First-principles data

Ga4SnS7 [Pc] by r2SCAN meta-GGA => electron effective mass 0.42 m0
Cd2BiHoO6 [R3] by r2SCAN meta-GGA => electron effective mass 0.29 m0
CuCs3Br5 [Ibam] by r2SCAN+rVV10 => electron effective mass 24.00 m0
Li3LaAs2 [P-3m1] by r2SCAN meta-GGA => electron effective mass 0.38 m0
YbPb2SbO6 [C2/m] by r2SCAN meta-GGA => electron effective mass 18.00 m0
PbBeCrF6 [P1] by r2SCAN+U => electron effective mass 2.60 m0
W4Gd2O15 [P2_1/c] by r2SCAN meta-GGA => electron effective mass 8.30 m0
NbTaZnO6 [P-31c] by r2SCAN meta-GGA => electron effective mass 1.20 m0
Ba5Cr3O12F [P63] by r2SCAN+U => electron effective mass 28.00 m0
Gd2CaO4 [Fd-3m] by r2SCAN meta-GGA => electron effective mass 0.81 m0
Cd2Br3F [C2/m] by r2SCAN+rVV10 => electron effective mass 0.36 m0
Cr5AlS8 [F-43m] by r2SCAN meta-GGA => electron effective mass 0.61 m0